Simulation summary

According to r²SCAN+U, MnMgAs2O7 [P21/c] has a Mn 3d electron count per atom (filled states) of 5.1, a DOS-weighted average of E − E_VBM over occupied Mn 3d states of -2.17 eV, an As 4s electron count per atom (filled states) of 0.5, a DOS-weighted average of E − E_VBM over occupied As 4s states of -9.95 eV, an As 4p electron count per atom (filled states) of 1.2 and a DOS-weighted average of E − E_VBM over occupied As 4p states of -6.15 eV.
According to DFT-r2SCAN, V3Mo2Cr2 [C2/m] has a V_zz(Mo) of -1.80 ×10²¹ V/m², a Mo-site field-gradient asymmetry parameter of 0.01, an abs(C_Q) for Mo of 0.956 MHz, a Mo NQR frequency ν_NQR (highest line) of 0.287 MHz, a V_zz(Cr) of 0.48 ×10²¹ V/m² and a Cr-site field-gradient asymmetry parameter of 0.48.
At the DFT-r2SCAN level, In4ZnPd2 [R-3m] shows an In 5p electron count per atom (filled states) of 2.0 and an indium 5p band centre (filled states only, Fermi level at zero) of -3.08 eV.
At the r²SCAN+rVV10 level, Ca3BaBr8 [R-3m] shows an electron effective mass m* of 0.84 m_e.
At the DFT-r2SCAN level, YMgNi4 [F-43m] shows a G-modulus of 62.9 GPa, a Young's modulus E of 163 GPa, a negative ratio of transverse to axial strain of 0.30, a calculated density of 6.90 g/cc, a modulus of hydrostatic compression of 134 GPa and an elastic anisotropy index Aᵁ of 0.13.
At the DFT-r2SCAN level, TiMn4S8 [R-3m] shows a NN Mn–S separation of 2.39 Å and a NN Ti–S separation of 2.43 Å.
At the r²SCAN+SOC level, AcBS3 [Pna21] shows a hole-band spin splitting of 3 meV, a k-linear spin-splitting coefficient of the valence band of 0.09 eV Å and a conduction-band spin splitting of 30 meV.
At the DFT-r2SCAN level, PaNa3O4 [Fmmm] shows a second-order elastic constant C44 of 49.7 GPa, a second-order elastic constant C55 of 50.4 GPa and a second-order elastic constant C66 of 48.7 GPa.
According to DFT-r2SCAN, Pt2RhRuLa6 [R3] has an average atomic basin volume of lanthanum from Bader analysis of 28.2 Å³, an average atomic basin volume of ruthenium from Bader analysis of 32.7 Å³, an average atomic basin volume of rhodium from Bader analysis of 32.7 Å³ and an average atomic basin volume of platinum from Bader analysis of 34.8 Å³.
At the DFT-r2SCAN level, NpH3 [Cmc21] shows an electron density-of-states effective mass of 1.3 m_e, a N_c at 300 K of 3.6e+19 per cm³, a separation between the lowest conduction band and the next one of the same spin of 0.24 eV, an energy offset to the CBM of the other spin channel of 0.03 eV, a hole mass of 29 m_e and a hole DOS effective mass of 17 m_e.
At the r²SCAN+rVV10 shifted to the HSE06 gap level, AuSr2As [Fm-3m] shows an α_direct at λ = 589 nm of 36 per μm and an ideal solar cell efficiency η (thickness L = 0.5 μm, direct absorption) of 19.9 %.
According to DFT-r2SCAN, TiTaWRh [F-43m] has an unscreened Drude plasma frequency ħω_p of 3.21 eV, an energy of the lowest plasmon mode of 16.17 eV, a solar energy absorption of an opaque layer of 36 %, a T_lum (film thickness 10 nm) of 8 % and a mean imaginary part of the interband dielectric function from 800 to 2500 nm of 54.
According to DFT-r2SCAN, Sn2Ni4CaSr [P-6m2] has an interband contribution to ε_2 at 3 eV of 6.0 and an interband contribution to ε_2 at 5 eV of 4.4.
According to DFT-r2SCAN, the 121Sb Mössbauer spectrum of HfMg14Sb [Amm2] has a δ(Sb) relative to InSb of -0.23 mm/s, a Sb quadrupole interaction eQV_zz of 5.95 mm/s, a V_zz(Sb) of -13.6 ×10²¹ V/m² and a Sb-site field-gradient asymmetry parameter of 0.67.
At the DFT-r2SCAN level, LaNi4As3 [P4/mmm] shows a spectral width of the indefinite-permittivity range of 0.00 eV and a mean imaginary part of the interband dielectric function from 800 to 2500 nm of 32.
At the r²SCAN+rVV10 level, HgNH2Cl [Pmma] shows a Bader partial charge averaged over Hg sites of 0.91 e, a Bader partial charge averaged over N sites of -1.10 e, a Bader partial charge averaged over H sites of 0.45 e and a Bader partial charge averaged over Cl sites of -0.71 e.